First-principles data

the reaction Rh(acac)(cod)* → Rh(acac)* + cod* on Rh(211) precovered with 11.2 B per nm² (1.78 nm² cell, acac: acetylacetonate, cod: 1,5-cyclooctadiene) was studied in rev-vdW-DF2 (remark: the barrier may be far too high, as the path may not begin at the reactant's lowest pose; DFT didn't follow the whole path), where its d(Rh–C) at the transition state for the bond being cleaved equals 2.29 Å, its imaginary frequency of the transition state (magnitude, rigid slab) equals 154 cm-1, its net adsorbate charge at the transition state from Bader analysis equals -0.64 e and its zero-point energy correction to the forward activation energy equals -0.09 eV.